DFT results

[TASK] Al on Ga's site with added F near the interface of amorphous SiO2 on amorphous InGaZnO4 (model 2), 6.4 Å into the amorphous InGaZnO4 from interface 1 (remark: one site in one model; the glass itself may hold the carrier; the passivant doesn't stay bonded at the defect; includes a wider rearrangement of the stack; the same calculation in HSE06 missed its lab check): (+1/-1) charge transition level above the VBM of amorphous InGaZnO4 = 0.25 eV
[HISS] C_O with added H near the a-HfO2/a-InGaZnO4 interface, d_int = 3.1 Å (in a-InGaZnO4, from interface #1) (remark: one site in one model; a metastable level in HSE06; the glass itself may hold the carrier; the passivant doesn't stay bonded at the defect; includes a wider rearrangement of the stack; its depth differs with its charge; the same calculation in HSE06 missed its lab check): (+4/+3) charge transition level above the VBM of amorphous InGaZnO4 = 2.95 eV, (0/-1) charge transition level above the VBM of amorphous InGaZnO4 = 2.74 eV
[r2SCAN] C_O with added H near the a-Al2O3/a-InGaZnO4 interface, d_int = 0.1 Å (in a-InGaZnO4, from interface #2) (remark: one site in one model; one charge is only metastable; the glass itself may hold the carrier; the defect moves or rebonds away from this site; its depth differs with its charge; the same calculation in HSE06 missed its lab check): (+3/-1) charge transition level above the VBM of amorphous InGaZnO4 = 1.87 eV